First-principles data

According to DFT (r2SCAN), a neutral Sn vacancy in MoSn2 (P6222) (27-atom cell) (remark: doubtful: the moment doesn't fit the electron count, so bands are partly filled on this k-mesh) has a cell spin magnetic moment of 1.667 μ_B and a maximum atom-resolved spin moment of 0.306 μ_B.
At the hybrid DFT (HSE06) level, Fe at the Ga position (Fe(Ga)) (next to 1 Ga, 2 Se and 1 Te) in monoclinic Ga3Te2Se (C2/m) (1/18 substitution) shows a cell spin magnetic moment of 5 μ_B and a maximum atom-resolved spin moment of 3.732 μ_B.
At the optB88-vdW level, K at the Ba position (K(Ba)) in rhombohedral BaSrF4 (R-3m) (1/4 substitution) (remark: doubtful) shows a cell spin magnetic moment of 1 μ_B.
According to DFT (LDA), a neutral missing Mg atom (V(Mg)) in normal spinel Mg2TiO4 (Fd-3m) (simulation box of 28 atoms) has a cell spin magnetic moment of 2 μ_B and a maximum atom-resolved spin moment of 0.308 μ_B.
At the DFT-PBEsol level, As substituting for Se in CaY2Te2Se2 (P2/m) (1 in 8) shows a cell spin magnetic moment of 0.999 μ_B and a maximum atom-resolved spin moment of 0.257 μ_B.
According to DFT (LDA), Cd at the Al position (Cd(Al)) in rhombohedral ScAlO3 (R3c) (1/8 substitution) has a cell spin magnetic moment of 1 μ_B and a maximum atom-resolved spin moment of 0.103 μ_B.
According to DFT-PBEsol, a neutral native N interstitial (N(i)) in willemite-II Si3N4 (I-43d) (simulation box of 28 atoms) has a cell spin magnetic moment of 1 μ_B and a maximum atom-resolved spin moment of 0.302 μ_B.
At the SCAN level, a neutral missing Hf atom (V(Hf)) (site 1 of 3) in trigonal HfSiC2 (P3m1) (simulation box of 36 atoms) (remark: doubtful: the moment doesn't fit the electron count, so bands are partly filled on this k-mesh) shows a cell spin magnetic moment of 1.75 μ_B and a maximum atom-resolved spin moment of 0.408 μ_B.
At the hybrid DFT (HSE06) level, a neutral missing P atom (V(P)) (next to 1 Al, 1 Ga and 2 In) in orthorhombic In2AlGaP3As (Amm2) (simulation box of 32 atoms) (remark: doubtful) shows a cell spin magnetic moment of 0.000 μ_B and a maximum atom-resolved spin moment of 0.000 μ_B.
According to DFT (LDA), Br at the S position (Br(S)) (site 1 of 4) in monoclinic Hf3ZrS8 (C2/m) (Br doping level: 12.5%) (remark: doubtful) has a cell spin magnetic moment of 0.144 μ_B and a maximum atom-resolved spin moment of 0.025 μ_B.
According to DFT (r2SCAN), Sb at the Si position (Sb(Si)) in cubic Cs2SiF6 (Fm-3m) (1/4 substitution) has a cell spin magnetic moment of 1 μ_B and a maximum atom-resolved spin moment of 0.166 μ_B.
According to DFT (r2SCAN), Bi at the Zr position (Bi(Zr)) (site 2 of 2) in orthorhombic Zr3SiO8 (Cmmm) (1/6 substitution) (remark: doubtful) has a cell spin magnetic moment of 0.333 μ_B and a maximum atom-resolved spin moment of 0.062 μ_B.
According to r2SCAN+D3(BJ), a neutral missing Al atom (V(Al)) in monoclinic InGaAlP3 (Cm) (simulation box of 36 atoms) (remark: doubtful: the moment doesn't fit the electron count, so bands are partly filled on this k-mesh) has a cell spin magnetic moment of 2.509 μ_B and a maximum atom-resolved spin moment of 0.260 μ_B.
According to PBE+U, a neutral missing Se atom (V(Se)) in a sheet of MnP2GeSe6 (simulation box of 30 atoms) has a cell spin magnetic moment of 15 μ_B and a maximum atom-resolved spin moment of 4.486 μ_B.
At the DFT-PBE level, a neutral In vacancy (site 1 of 4) in In4Al3GaSe12 (R3) (40-atom cell) (remark: doubtful: the moment doesn't fit the electron count, so bands are partly filled on this k-mesh) shows a cell spin magnetic moment of 1.384 μ_B and a maximum atom-resolved spin moment of 0.146 μ_B.
At the hybrid DFT (HSE06) level, Hf at the In position (Hf(In)) (site 2 of 2) in monoclinic InAl2P3 (Cm) (1/6 substitution) (remark: doubtful) shows a cell spin magnetic moment of 1 μ_B and a maximum atom-resolved spin moment of 0.430 μ_B.